Calculated properties

Ti₃V₂CN₄ (space group R3m), at 9 GPa / GFN1-xTB (tight binding) / volume: 8.2 Å³ per atom
ordered YMg₁.₅Cd₂.₅ (space group Amm2) / MS2 (remark: doubtful: it includes the strain energy of another functional's geometry) / energy of formation: -0.11 eV per atom
ordered Cd₀.₇₅Mg₀.₂₅S₀.₅Se₀.₅ (space group Cmm2) / MACE-MPA-0+D3(BJ) (machine-learned potential) / bulk modulus: 50 GPa
W3MoS8 (space group Imm2), +3% shear strain between [001] and [010] / PET-OMat-S+D3(BJ) (machine-learned potential) / energy relative to the unstrained cell: 0.636 meV/atom / shear stress: 0.360 GPa